First-principles data

* MnO2 in P42/m: r2SCAN+U Θ_CW 35 K, maximum magnon velocity v_max 3.1 km/s [measured: MnO2 (phase not stated): Curie-Weiss temperature = -480 K]
* Ac2Mn2As2O3 in I4/mmm: DFT (r2SCAN) Θ_CW 30 K
* cubic Cr3GaC in Pm-3m: DFT (r2SCAN) Θ_CW -246 K
* monoclinic Eu2Os3B5 in C2: r2SCAN+U Θ_CW 43 K
* La4SiSb2 in I-42d: DFT (r2SCAN) Θ_CW 84 K
* 4Hc-tantalum diselenide: DFT (r2SCAN) Θ_CW 281 K
* orthorhombic europium(II) iodide (EuI2) in Pnma: r2SCAN+U Θ_CW 2.2 K [measured: EuI2 (monoclinic, P21/c): Curie-Weiss temperature = 5 K]
* monoclinic AgNiTiS3 in P21/m: DFT (r2SCAN) Θ_CW 134 K